DFT results

With PBEsol+U, we obtain for LiCuAg2Cl4 [I-42m] a m_h* (harmonic average over directions) of 1.463 m_0.